{"compound": "Hf4Zn2Ga5", "space_group": "P2/m", "method": "r²SCAN", "formation energy [eV per atom]": -0.40}
{"compound": "Cr3As2O8", "space_group": "P-1", "method": "evGW@r2SCAN", "remark": "not the ground state", "calculated band gap [eV]": 4.20}